Within PBEsol, SnNi$_{3}$ in I4/mmm is found to have a density of states within about 0.2 eV of the Fermi energy of 0.642 states/eV per atom and a mean Fermi velocity ⟨v$_{F}$⟩ of 3.957 10⁵ m/s.